First-principles data

Within PBE, TaMo (B2) with Mo richness of 0.5 is found to have a work function (mean) of 4.24 eV.
Within PBE, ZrN (B1) with N richness of 0.5 is found to have a work function (mean) of 2.50 eV and a facet-to-facet variation in work function of 503 meV.
Al3Sc in the L1_2 structure at scandium richness 0.8 was studied in PBE, where its work function (mean) equals 4.02 eV and its avg. surface stress equals 1.30 N/m.
RhAl (B2) with Al richness of 0.8 was studied in PBE, where its work function (mean) equals 4.36 eV and its facet-to-facet variation in work function equals 299 meV.